Computed values

Compound, Space group, System, observed, Theory, Remark, Result
Co-Ir compound CoIr2, #194, -, -, r²SCAN, -, formation energy per atom 0.03 eV/atom
sodium lithium molybdenum selenide (Na3LiMo6Se8), #2, -, -, r²SCAN, -, average volume per atom 20.2 A^3/atom
dysprosium protactinium oxide (DyPaO4), #88, "ion: H, by: interstitial, directions: 3", -, "a search for hops corrected in HSE06 (with a learned potential, which alone relaxed some or all structures)", here with no correction for the supercell's size, energy barrier for interstitial hydrogen migration in three dimensions with the HSE06 hybrid functional 0.36 eV
Zr2SnSi3, Cmcm, -, -, r²SCAN, -, density 5.72 g/cm3; energy above the convex hull of competing phases 111 meV per atom; cohesive energy (E_coh) 5.31 eV/atom; Fermi-level density of states 0.38 per eV per atom
ZrTiGe, P4/nmm, (110) surface, -, r²SCAN, -, surface energy per unit area 1.92 J/m^2
Pd-Pt compound PdPt5, #123, -, -, r²SCAN, -, shear modulus 57 GPa; E 159 GPa
bismuth gallium sulfide (BiGa2S4), #126, -, -, HSE06, -, computed band gap 3.30 eV
hafnium titanium oxide (Hf2TiO6), #15, -, -, r2SCAN+U, -, net magnetization 0.00 μ_B/atom
TaZnGa2, Cmmm, (010) surface, -, r²SCAN, -, surface energy per unit area 1.41 J/m^2
titanium bismuth nitride (Ti2BiN), #59, "(0 0 1)-oriented surface, slab: large", -, the study of adsorption in BEEF-vdW (on RPBE's structures), -, standard deviation of the hydrogen adsorption energy over the BEEF-vdW ensemble 0.08 eV
BaSrSmGaS5, #46, -, -, r²SCAN, -, average volume per atom 24.1 A^3/atom
lanthanum magnesium oxide (La3MgO), #221, -, -, r2SCAN+rVV10, -, bulk elastic modulus 60 GPa
ordered BaTe0.5S0.5, #166, -, -, HSE06, -, formation energy per atom -2.15 eV/atom
Na7O3(OH), #160, (01-12)-oriented surface, -, r²SCAN, may be polar, surface energy per unit area 0.66 J/m^2
Sr3Ca4Zn8Os(CO3)16, #148, -, -, r²SCAN, -, density 4.01 g/cm3; energy above the convex hull of competing phases 53 meV per atom; cohesive energy (E_coh) 5.52 eV/atom
BaTaO3, Pm-3m, compare: mixture, -, BEEF-vdW, -, energy of formation ΔEf at the BEEF-vdW level -2.896 eV/atom; standard deviation σ_BEEF of the formation energy E_f 0.313 eV/atom; ensemble error estimate for the energy with respect to the mixture of competing phases 48 meV per atom; fraction of the ensemble in which it is lower in energy than the mixture of competing phases 11 %
Sr3PbSe3S, #221, -, -, r2SCAN+rVV10, -, net magnetization 0.00 μ_B/atom
barium scandium hafnium oxide (Ba4Sc2Hf2O11), #5, -, -, r²SCAN, -, average volume per atom 15.4 A^3/atom
L10 MnPd, -, -, -, r²SCAN, -, formation energy per atom -0.55 eV/atom
yttrium dioxycarbonate, #63, -, -, r2SCAN+D4, -, computed band gap 4.84 eV
Bi4FeAl3O12, R3c, -, -, r2SCAN+U, the magnetic order is undecided, net magnetization 0.25 μ_B/atom
Cd3ZnTe2Se2, #31, -, -, r2SCAN+rVV10, -, computed band gap 1.05 eV
K2O2, Cmce, -, density = 2.4 g/cm³, r²SCAN, -, density 2.44 g/cm3; energy above the convex hull of competing phases -92 meV per atom; cohesive energy (E_coh) 3.02 eV/atom
radium beryllium arsenide (RaBe2As2), #62, -, -, r²SCAN, -, net magnetization 0.00 μ_B/atom
silver indium gallium oxide (Ag2InGaO4), #164, -, -, HSE06, -, computed band gap 1.76 eV
Y-Au compound YAu3, #139, -, -, r²SCAN, -, density 14.17 g/cm3; energy above the convex hull of competing phases 51 meV per atom; cohesive energy (E_coh) 4.30 eV/atom; Fermi-level density of states 0.42 per eV per atom
Hf2SbN2, C2/m, -, -, r²SCAN, -, net magnetization 0.00 μ_B/atom
GdBi11Ge12Te36, #143, -, -, r2SCAN+rVV10, -, bulk elastic modulus 25 GPa
potassium aluminum silicide (KAlSi), #129, -, -, r2SCAN+rVV10, -, net magnetization 0.00 μ_B/atom
Hf2TiSnO8, P2, -, -, r²SCAN, -, density 7.76 g/cm3; energy above the convex hull of competing phases 35 meV per atom; cohesive energy (E_coh) 6.78 eV/atom
PrLuO3 perovskite, -, "neutral vacant Lu site (Va_Lu), under lutetium-rich conditions", -, r²SCAN, -, formation energy E_f 13.90 eV
Nb5S2, I4/mmm, -, -, r2SCAN+rVV10, -, formation energy per atom -0.68 eV/atom